First-principles data

Zr3RhGa5 (P31m), neutral Ga-on-Zr antisite, 27-atom cell by optPBE-vdW => density of states within about 0.4 eV of the Fermi level 0.440 states/eV per atom
Ba3Fe2InO9 (No. 164), Zn(Fe), 1 in 4 by HISS => density of states within about 0.4 eV of the Fermi level 0.066 states/eV per atom, spin polarisation near the Fermi level 33.66 %, net spin moment of the cell 11.06 μB, largest spin moment on one atom 3.496 μB
AsScSeY (No. 160), neutral V(Se), 52-atom cell by HSE06 hybrid DFT => density of states within about 0.4 eV of the Fermi level 0.421 states/eV per atom
Al3Co3CuRu (No. 99) by r2SCAN+rVV10 => density of states within about 0.4 eV of the Fermi level 0.555 states/eV per atom, spin polarisation near the Fermi level -38.00 %, largest spin moment on one atom 1.997 μB
CrS2 (No. 205) by LAK => density of states within about 0.4 eV of the Fermi level 0.119 states/eV per atom, spin polarisation near the Fermi level 26.67 %, largest spin moment on one atom 2.856 μB
InMg2Rh4Ti (No. 123) by HSE06 hybrid DFT => density of states within about 0.4 eV of the Fermi level 0.207 states/eV per atom
tetragonal perovskite NbO3Sr (No. 140) by r2SCAN meta-GGA => density of states within about 0.4 eV of the Fermi level 0.278 states/eV per atom
Ge3Pd4SiSr2 (No. 115), neutral V(Ge) (5-fold site), 30-atom cell by r2SCAN meta-GGA => density of states within about 0.4 eV of the Fermi level 0.423 states/eV per atom
Ca2TiPd3Sb4 (C222), P substituting for Sb (site 1 of 3), 1 in 12 by r2SCAN meta-GGA => density of states within about 0.4 eV of the Fermi level 0.392 states/eV per atom, spin polarisation near the Fermi level 20.64 %
CHfSZr (No. 160), neutral V(Hf), 28-atom cell by r2SCAN meta-GGA => density of states within about 0.4 eV of the Fermi level 0.321 states/eV per atom
C4MoSi3 (No. 25), Ga(Si) (site 2 of 2), 8.33% Ga by BEEF-vdW => density of states within about 0.4 eV of the Fermi level 0.340 states/eV per atom
Hf2N4TiZr (No. 123), B(N) (next to 4 Hf and 2 Zr), 1 in 16 by HSE12s => density of states within about 0.4 eV of the Fermi level 0.314 states/eV per atom
AsLaPt (No. 194), neutral B(i), 24-atom cell by HSE06 hybrid DFT => density of states within about 0.4 eV of the Fermi level 0.220 states/eV per atom
Cu3Ni3Ti2 (No. 155), neutral Ni(Cu), 32-atom cell by r2SCAN meta-GGA => density of states within about 0.4 eV of the Fermi level 0.484 states/eV per atom
purple plague (Al2Au) (No. 225), Pb(Au), 1 in 16 by HISS (remark: doubtful) => density of states within about 0.4 eV of the Fermi level 0.251 states/eV per atom
PPd5Sn (No. 123), Sb(Sn), 1 in 4 by DFT-LDA => density of states within about 0.4 eV of the Fermi level 0.439 states/eV per atom
InSnZn (No. 216), Ga(Zn), 1 in 8 by r2SCAN+SOC => density of states within about 0.4 eV of the Fermi level 0.428 states/eV per atom
Co2FePt (No. 123), Zn(Fe), 25% Zn by DFT (PBEsol) => density of states within about 0.4 eV of the Fermi level 1.130 states/eV per atom, spin polarisation near the Fermi level -46.34 %, net spin moment of the cell 22.12 μB, largest spin moment on one atom 2.771 μB
Ag8Hf (No. 139) by vdW-DF2 => density of states within about 0.4 eV of the Fermi level 0.551 states/eV per atom
Cr2Co2C (C2/m) by DFT (PBEsol) => density of states within about 0.4 eV of the Fermi level 1.209 states/eV per atom, spin polarisation near the Fermi level -15.54 %, largest spin moment on one atom 1.341 μB
D024 Pt3Ti by r2SCAN-L => density of states within about 0.4 eV of the Fermi level 0.578 states/eV per atom
Ca2Mg3Zn (No. 166), neutral V(Mg), 24-atom cell by r2SCAN+D3(BJ) => density of states within about 0.4 eV of the Fermi level 0.612 states/eV per atom
CoMoPt14 (No. 123), neutral V(Pt) (site 4 of 5), 32-atom cell by r2SCAN meta-GGA => density of states within about 0.4 eV of the Fermi level 1.019 states/eV per atom, spin polarisation near the Fermi level -0.85 %, net spin moment of the cell 5.756 μB, largest spin moment on one atom 2.325 μB
Bi2La3Te (No. 164), neutral Bi(Te), 24-atom cell by r2SCAN+SOC => density of states within about 0.4 eV of the Fermi level 0.354 states/eV per atom